Calculated properties

ωB97M-V//ωB97X-D3(BJ) gives the reactant complex of the gas-phase ligand exchange MoO2(acac)2 + SiH2Cl2 → MoO2(acac)Cl + SiH2ClOC(CH3)(CHC(CH3)(O)) (singlet; acac: acetylacetonate) (remark: not checked against measurements) a relative enthalpy ΔH at 298 K (isolated reactants taken as zero) of -28.4 kJ/mol.